{"compound": "glassy InGaZnO4", "system": "H atom (of a hydroxyl; nearest O at 0.963 and 2.54 Å; its O has In at 2.12 Å (which has 6 O), In at 2.13 Å (6 O)) at interstitial H (charge +1; as a hydroxyl; nearest metals In at 2.6 Å, In at 2.7 Å, Ga at 3.0 Å, Ga at 3.0 Å and Zn at 3.4 Å)", "method": "DFT-r2SCAN", "remark": "such values missed their lab check, which had only other elements; a learned potential made the glass", "quadrupole coupling C_Q of ²H [MHz]": 0.311, "field-gradient asymmetry η": 0.07}